First-principles data

When Na2LiSrBr5 (Cmc21) is calculated with r²SCAN + SOC, the valence spin splitting is 0.00 meV, the valence spin splitting coefficient α is 0.07 eV Å and the conduction spin splitting is 0.00 meV.

When Ge1 Rb4 Se4 (P4_2/nmc) is calculated with r²SCAN + SOC, the valence spin splitting is 0.00 meV, the valence spin splitting coefficient α is 0.00 eV Å, the conduction spin splitting is 0.00 meV and the conduction spin splitting coefficient α is 0.00 eV Å.

We ran r²SCAN + SOC on Cs2KAlBi2 (Ibam) and found that its valence spin splitting is 0.00 meV, its valence spin splitting coefficient α is 0.00 eV Å, its conduction spin splitting is 0.00 meV and its conduction spin splitting coefficient α is 0.00 eV Å.

When Ga1 Na1 P2 Se6 (P-31c) is calculated with r²SCAN + SOC, the valence spin splitting is 0.00 meV, the valence spin splitting coefficient α is 0.00 eV Å, the conduction spin splitting is 0.00 meV and the conduction spin splitting coefficient α is 0.00 eV Å.

When F8 K3 Na3 Zn1 (R-3m) is calculated with r²SCAN + SOC, the valence spin splitting is 0.00 meV, the valence spin splitting coefficient α is 0.00 eV Å, the conduction spin splitting is 0.00 meV and the conduction spin splitting coefficient α is 0.00 eV Å.

When Ce4 O10 Zr1 (R-3m) is calculated with r²SCAN + SOC, the valence spin splitting is 0.00 meV, the valence spin splitting coefficient α is 0.00 eV Å, the conduction spin splitting is 0.00 meV and the conduction spin splitting coefficient α is 0.00 eV Å.

We ran r²SCAN + SOC on Cl1 La6 N3 S4 (Pnma) and found that its valence spin splitting is 0.00 meV, its valence spin splitting coefficient α is 0.00 eV Å, its conduction spin splitting is 0.00 meV and its conduction spin splitting coefficient α is 0.00 eV Å.

We ran r²SCAN + SOC on indium sulfide (In2S3) (Pbam) and found that its valence spin splitting is 0.00 meV, its valence spin splitting coefficient α is 0.00 eV Å, its conduction spin splitting is 0.00 meV and its conduction spin splitting coefficient α is 0.00 eV Å.

When C19H14O3 (P-1) is calculated with r²SCAN + SOC, the valence spin splitting is 0.00 meV, the valence spin splitting coefficient α is 0.00 eV Å, the conduction spin splitting is 0.00 meV and the conduction spin splitting coefficient α is 0.00 eV Å.

We ran r²SCAN + SOC on Tutton salt K2Zn(SeO4)2·6H2O and found that its valence spin splitting is 0.00 meV, its valence spin splitting coefficient α is 0.00 eV Å, its conduction spin splitting is 0.00 meV and its conduction spin splitting coefficient α is 0.00 eV Å.

We ran r²SCAN + SOC on C2 Ca1 Cs2 O6 (R-3m) and found that its valence spin splitting is 0.00 meV, its valence spin splitting coefficient α is 0.00 eV Å, its conduction spin splitting is 0.00 meV and its conduction spin splitting coefficient α is 0.00 eV Å.

When Br4 Cs1 Pd1 Tl1 (Pmmm) is calculated with r²SCAN + SOC, the valence spin splitting is 0.00 meV, the valence spin splitting coefficient α is 0.00 eV Å, the conduction spin splitting is 0.00 meV and the conduction spin splitting coefficient α is 0.00 eV Å.

When C8H2Cl2O4Zn (P21/c) is calculated with r²SCAN + SOC, the valence spin splitting is 0.00 meV, the valence spin splitting coefficient α is 0.00 eV Å, the conduction spin splitting is 0.00 meV and the conduction spin splitting coefficient α is 0.00 eV Å.

When BeSb2F12 (P1) is calculated with r²SCAN + SOC, the valence spin splitting is 10 meV and the conduction spin splitting is 0.00 meV.

We ran r²SCAN + SOC on aluminum telluride (Al2Te3) (R3) and found that its valence spin splitting is 0.00 meV, its valence spin splitting coefficient α is 0.06 eV Å and its conduction spin splitting is 21 meV.

When Fr2Mg2Te3 (C2/m) is calculated with r²SCAN + SOC, the valence spin splitting is 0.00 meV, the valence spin splitting coefficient α is 0.00 eV Å, the conduction spin splitting is 0.00 meV and the conduction spin splitting coefficient α is 0.00 eV Å.

We ran r²SCAN + SOC on C7H5ClO3 (P21/c) and found that its valence spin splitting is 0.00 meV, its valence spin splitting coefficient α is 0.00 eV Å, its conduction spin splitting is 0.00 meV and its conduction spin splitting coefficient α is 0.00 eV Å.

When Ba2 Cu2 Hf1 Se5 (C2/m) is calculated with r²SCAN + SOC, the valence spin splitting is 0.00 meV, the valence spin splitting coefficient α is 0.00 eV Å, the conduction spin splitting is 0.00 meV and the conduction spin splitting coefficient α is 0.00 eV Å.

When NaBaSeF (P4/nmm) is calculated with r²SCAN + SOC, the valence spin splitting is 0.00 meV, the valence spin splitting coefficient α is 0.00 eV Å, the conduction spin splitting is 0.00 meV and the conduction spin splitting coefficient α is 0.00 eV Å.

We ran r²SCAN + SOC on CsKGeBr4 (I4mm) and found that its valence spin splitting is 0.00 meV, its valence spin splitting coefficient α is 0.23 eV Å, its conduction spin splitting is 0.00 meV and its conduction spin splitting coefficient α is 0.22 eV Å.

We ran r²SCAN + SOC on Cs3AlAs2 (P21/c) and found that its valence spin splitting is 0.00 meV, its valence spin splitting coefficient α is 0.00 eV Å, its conduction spin splitting is 0.00 meV and its conduction spin splitting coefficient α is 0.00 eV Å.

When Na4AgBr5 (Immm) is calculated with r²SCAN + SOC, the valence spin splitting is 0.00 meV, the valence spin splitting coefficient α is 0.00 eV Å, the conduction spin splitting is 0.00 meV and the conduction spin splitting coefficient α is 0.00 eV Å.

We ran r²SCAN + SOC on Be2 F5 Na1 (C2) and found that its valence spin splitting is 0.00 meV and its conduction spin splitting is 0.00 meV.

When I1 In1 O6 Sr1 (P-31c) is calculated with r²SCAN + SOC, the valence spin splitting is 0.00 meV, the valence spin splitting coefficient α is 0.00 eV Å, the conduction spin splitting is 0.00 meV and the conduction spin splitting coefficient α is 0.00 eV Å.